crystal, space group, method, result
K2Li(NH2)3, P42/m, DFT (r2SCAN), average on-site IFC (K) 43 N/m; average on-site IFC (Li) 63 N/m; average on-site IFC (N) 490 N/m; average on-site IFC (H) 244 N/m
CsPdAlF6, "Pnma, No. 62", DFT (r2SCAN), average on-site IFC (Cs) 25 N/m; average on-site IFC (Pd) 230 N/m; average on-site IFC (Al) 390 N/m; average on-site IFC (F) 134 N/m
Np(P2S6)2, "I4_1/a, No. 88", DFT (r2SCAN), average on-site IFC (Np) 163 N/m; average on-site IFC (P) 369 N/m; average on-site IFC (S) 161 N/m
CaPtIn, Pnma, DFT (r2SCAN), average on-site IFC (Ca) 64 N/m; average on-site IFC (Pt) 90 N/m; average on-site IFC (In) 105 N/m
Sr3NiScO6, "C2/c, No. 15", r2SCAN+U, average on-site IFC (Sr) 129 N/m; average on-site IFC (Ni) 366 N/m; average on-site IFC (Sc) 271 N/m; average on-site IFC (O) 151 N/m
BaAu2F8, "I422, No. 97", DFT (r2SCAN), average on-site IFC (Ba) 97 N/m; average on-site IFC (Au) 580 N/m; average on-site IFC (F) 142 N/m
BaY2GeN4, "Cmcm, No. 63", DFT (r2SCAN), average on-site IFC (Ba) 102 N/m; average on-site IFC (Y) 206 N/m; average on-site IFC (Ge) 372 N/m; average on-site IFC (N) 177 N/m
MgZnS2, "I-42d, No. 122", DFT (r2SCAN), average on-site IFC (Mg) 116 N/m; average on-site IFC (Zn) 107 N/m; average on-site IFC (S) 141 N/m
La3Ni4Ge4, "Immm, No. 71", DFT (r2SCAN), average on-site IFC (La) 88 N/m; average on-site IFC (Ni) 82 N/m; average on-site IFC (Ge) 125 N/m
CrSiF6, "P-1, No. 2", r2SCAN+U, average on-site IFC (Cr) 212 N/m; average on-site IFC (Si) 619 N/m; average on-site IFC (F) 188 N/m
CsAgCl2, P4/nmm, r2SCAN+rVV10, average on-site IFC (Cs) 24 N/m; average on-site IFC (Ag) 50 N/m; average on-site IFC (Cl) 46 N/m
Zn2Cr2O7, "C2/c, No. 15", r2SCAN+U, average on-site IFC (Zn) 144 N/m; average on-site IFC (Cr) 678 N/m; average on-site IFC (O) 215 N/m
GdCuO2, "R-3m, No. 166", DFT (r2SCAN), average on-site IFC (Gd) 200 N/m; average on-site IFC (Cu) 184 N/m; average on-site IFC (O) 190 N/m
BiScO3, R-3, DFT (r2SCAN), average on-site IFC (Bi) 183 N/m; average on-site IFC (Sc) 225 N/m; average on-site IFC (O) 138 N/m
BaV6O11, "Cmcm, No. 63", r2SCAN+U, average on-site IFC (Ba) 115 N/m; average on-site IFC (V) 296 N/m; average on-site IFC (O) 190 N/m
Na2UO4 (sodium monouranate), "Pbam, No. 55", DFT (r2SCAN), average on-site IFC (Na) 50 N/m; average on-site IFC (U) 693 N/m; average on-site IFC (O) 169 N/m
Pr3Au3Sb4, "I-43d, No. 220", r2SCAN+rVV10, average on-site IFC (Pr) 101 N/m; average on-site IFC (Au) 100 N/m; average on-site IFC (Sb) 106 N/m
La2MgSiO6, R-3, DFT (r2SCAN), average on-site IFC (La) 190 N/m; average on-site IFC (Mg) 216 N/m; average on-site IFC (Si) 447 N/m; average on-site IFC (O) 216 N/m
Ag5CuF8, "I-4, No. 82", DFT (r2SCAN), average on-site IFC (Ag) 82 N/m; average on-site IFC (Cu) 223 N/m; average on-site IFC (F) 74 N/m
MnRhTiSe4, "Cm, No. 8", DFT (r2SCAN), average on-site IFC (Mn) 64 N/m; average on-site IFC (Rh) 146 N/m; average on-site IFC (Ti) 147 N/m; average on-site IFC (Se) 120 N/m
K3Nb3O6(BO3)2, "P31m, No. 157", DFT (r2SCAN), average on-site IFC (K) 39 N/m; average on-site IFC (Nb) 491 N/m; average on-site IFC (B) 606 N/m; average on-site IFC (O) 268 N/m
MoZn6, Fm-3m, DFT (r2SCAN), average on-site IFC (Mo) 243 N/m; average on-site IFC (Zn) 83 N/m
ScSbO4, "Cmmm, No. 65", DFT (r2SCAN), average on-site IFC (Sc) 260 N/m; average on-site IFC (Sb) 553 N/m; average on-site IFC (O) 231 N/m
Sc4S3, "Cmmm, No. 65", DFT (r2SCAN), average on-site IFC (Sc) 114 N/m; average on-site IFC (S) 176 N/m
Sr2Cu2ZrSe5, C2/m, DFT (r2SCAN), average on-site IFC (Sr) 60 N/m; average on-site IFC (Cu) 66 N/m; average on-site IFC (Zr) 103 N/m; average on-site IFC (Se) 104 N/m
FeRh2Se4, "C2/m, No. 12", DFT (r2SCAN), average on-site IFC (Fe) 60 N/m; average on-site IFC (Rh) 200 N/m; average on-site IFC (Se) 137 N/m
CaGaIrO6, "P-31c, No. 163", DFT (r2SCAN), average on-site IFC (Ca) 94 N/m; average on-site IFC (Ga) 226 N/m; average on-site IFC (Ir) 754 N/m; average on-site IFC (O) 206 N/m
Cs2CdBr2Cl2, "I4/mmm, No. 139", r2SCAN+rVV10, average on-site IFC (Cs) 28 N/m; average on-site IFC (Cd) 85 N/m; average on-site IFC (Br) 38 N/m; average on-site IFC (Cl) 51 N/m
Ta4AlC3, "P6_3/mmc, No. 194", DFT (r2SCAN), average on-site IFC (Ta) 291 N/m; average on-site IFC (Al) 103 N/m; average on-site IFC (C) 282 N/m
Gd2Zr2O7, C2/m, DFT (r2SCAN), average on-site IFC (Gd) 231 N/m; average on-site IFC (Zr) 459 N/m; average on-site IFC (O) 189 N/m
Ca2MnN3, "P-1, No. 2", DFT (r2SCAN), average on-site IFC (Ca) 108 N/m; average on-site IFC (Mn) 548 N/m; average on-site IFC (N) 220 N/m
alpha-MnMoO4-type chromium(III) vanadate, -, r2SCAN+U, average on-site IFC (Cr) 334 N/m; average on-site IFC (V) 755 N/m; average on-site IFC (O) 263 N/m